Computed values

Ru at the Ir/TiN coincidence phase boundary with (111) planes facing each other and Ti-terminated TiN, areal solute density 1/1.02 nm⁻², commensurate 16:13 surface cells, θ = 13.9°, ε(TiN) = 0.8%, 0.8%; DFT (r2SCAN) (remark: not checked against measurements; an idealized interface, with no sites tried inside the TiN; the conductor would break within itself first); free-surface segregation energy from a substitutional site in bulk Ir (negative if bound) (solute on the TiN fracture surface) 0.45 eV
F at the CSL interface of Ir(111) with two graphene layers, one solute atom per 0.83 nm², matched at 13:16 surface cells, rotated by 13.9°, graphene strained by -0.5% and -0.5%; r2SCAN+rVV10 (remark: not checked against measurements; an idealized interface, with no sites tried inside the graphene); free-surface segregation energy from a substitutional site in bulk Ir (negative if bound) (solute on the graphene fracture surface) -2.50 eV
titanium at the Σ5 (310)[001] symmetric tilt grain boundary in fcc iridium, Γ = 1/0.94 atoms/nm²; DFT (r2SCAN) (remark: not checked against measurements); free-surface segregation energy from a substitutional site in bulk Ir (negative if bound) (solute at its most stable site on either fracture surface) -0.30 eV
Al at the coincidence interface of Ir(111) with Ta-terminated WC-type TaN(0001), one solute atom per 1.02 nm², matched at 16:13 surface cells, rotated by 13.9°, TaN strained by 2.7% and 2.7%; DFT (r2SCAN) (remark: not checked against measurements; an idealized interface, with no sites tried inside the TaN; the host has moments that may be an artifact; the conductor would break within itself first); free-surface segregation energy from a substitutional site in bulk Ir (negative if bound) (solute on the TaN fracture surface) 1.02 eV
F at the Ir(111)/α-quartz SiO2(0001) coincidence interface with O-terminated SiO2, areal solute density 1/0.83 nm⁻², commensurate 13:4 surface cells, θ = 13.9°, ε(SiO2) = -0.4%, -0.4%; DFT (r2SCAN) (remark: not checked against measurements; an idealized interface, with no sites tried inside the SiO2; the partner has distorted; a lower, rearranged form isn't counted; the fracture surfaces are metastable; the bare oxygen-rich face may have a lower form); free-surface segregation energy from a substitutional site in bulk Ir (negative if bound) (solute on the Ir fracture surface) -4.34 eV
O-segregated Ir(111)/Ti(0001) coincidence interface, 1 solute per 1.02 nm², 16:13 surface unit cell match, twist angle 13.9°, Ti strain 2.7% and 2.7%; DFT (r2SCAN) (remark: not checked against measurements; an idealized interface, with no sites tried inside the Ti; the interface's composition is only metastable; a lower structure may exist; a lower, rearranged form isn't counted; the conductor would break within itself first); free-surface segregation energy from a substitutional site in bulk Ir (negative if bound) (solute on the Ir fracture surface) -3.76 eV